Simulation summary

Task: estimate the r2SCAN result for Sc2ON (space group R-3m).
Answer: net spin moment 0.0 Bohr magnetons per atom

Task: estimate the r2SCAN result for La3Cu3Bi4 (space group I-43d).
Answer: net spin moment 0.0 Bohr magnetons per atom